formula, space group, case, theory, remark, result
bixbyite In2O3, "Ia-3, no. 206", "point defect Ni_i, q = +4, no scattering by free electrons or holes", r2SCAN + T-matrix and Boltzmann transport, this method missed its lab check on dopants that give free carriers; the defect's scattering is probably a little low, critical defect concentration for a 10% drop in κL at room temperature 9.4e+18 cm⁻³; critical defect concentration for a 50% drop in κL at room temperature 1.6e+20 cm⁻³
ZnInGaO4, R3m, "P on In's site, ordered model, charge +2, no free-carrier scattering, averaged over directions", HSE06 (partly with r2SCAN force constants) + T-matrix and Boltzmann transport, "the same calculation in r2SCAN missed its lab check on dopants that give free carriers; the defect's scattering is probably a little low; the real, disordered material conducts heat much less well", critical defect concentration for a 10% drop in κL at room temperature 2.9e+19 cm⁻³; critical defect concentration for a 50% drop in κL at room temperature 5.5e+20 cm⁻³
MgO, -, "point defect B_O, neutral charge state, spin magnetic moment 3 μB", r2SCAN + T-matrix and Boltzmann transport, this method missed its lab check; leaves out scattering by the defect's spin or reorientation, critical defect concentration for a 10% drop in κL at room temperature 6e+19 cm⁻³
zinc-blende ZnSe, F-43m, "Sn on Se's site, neutral, 2 unpaired electrons", r2SCAN + T-matrix and Boltzmann transport, "this method missed its lab check; leaves out scattering by the defect's spin or reorientation; rough, as its electronic state depends on the k-points; rough, as a distortion around the defect is nearly unstable", critical defect concentration for a 10% drop in κL at room temperature 2.8e+18 cm⁻³; critical defect concentration for a 50% drop in κL at room temperature 6.9e+19 cm⁻³
zinc-blende SiC, -, "point defect Br_C, q = +1, no scattering by free electrons or holes", r2SCAN + T-matrix and Boltzmann transport, this method missed its lab check on dopants that give free carriers; the defect's scattering is probably a little low; may not be converged in the phonon mesh, critical defect concentration for a 10% drop in κL at room temperature 1.9e+18 cm⁻³; critical defect concentration for a 50% drop in κL at room temperature 5.1e+19 cm⁻³
Si, -, "point defect Cu_i, neutral charge state with 1 unpaired electron", r2SCAN + T-matrix and Boltzmann transport, this method missed its lab check; leaves out scattering by the defect's spin or reorientation; sensitive to a small gap between the defect's levels, critical defect concentration for a 10% drop in κL at room temperature 3.7e+18 cm⁻³; critical defect concentration for a 50% drop in κL at room temperature 9.2e+19 cm⁻³
β-Ga2O3, C2/m, "interstitial Fe, charge +3, 5 unpaired electrons, no free-carrier scattering, averaged over directions", PBEsol (partly with r2SCAN force constants) + T-matrix and Boltzmann transport, "the same calculation in r2SCAN missed its lab check on dopants that give free carriers; the defect's scattering is probably a little low; leaves out scattering by the defect's spin or reorientation; rough, as a distortion around the defect is nearly unstable", critical defect concentration for a 10% drop in κL at room temperature 1.4e+19 cm⁻³; critical defect concentration for a 50% drop in κL at room temperature 2.3e+20 cm⁻³
zinc-blende Ge0.5Si0.5, -, "point defect Co_Ge, ordered cell, neutral defect with 1 unpaired spin", r2SCAN + T-matrix and Boltzmann transport, "this method missed its lab check; leaves out scattering by the defect's spin or reorientation; rough, as its electronic state depends on the k-points; the real, disordered material conducts heat much less well", critical defect concentration for a 10% drop in κL at room temperature 6.1e+17 cm⁻³; critical defect concentration for a 50% drop in κL at room temperature 1.9e+19 cm⁻³
corundum (Al2O3), -, "Bi on Al's site, charge +2, no free-carrier scattering, averaged over directions", HSE06 (partly with r2SCAN force constants) + T-matrix and Boltzmann transport, the same calculation in r2SCAN missed its lab check on dopants that give free carriers; the defect's scattering is probably a little low; may not be converged in the phonon mesh, critical defect concentration for a 10% drop in κL at room temperature 1.2e+19 cm⁻³; critical defect concentration for a 50% drop in κL at room temperature 2.1e+20 cm⁻³
rutile SnO2, "P4_2/mnm, no. 136", "point defect Mg_i, charge state +2, free-carrier scattering neglected, directionally averaged", r2SCAN + T-matrix and Boltzmann transport, this method missed its lab check on dopants that give free carriers; the defect's scattering is probably a little low, critical defect concentration for a 10% drop in κL at room temperature 1.9e+19 cm⁻³; critical defect concentration for a 50% drop in κL at room temperature 2.8e+20 cm⁻³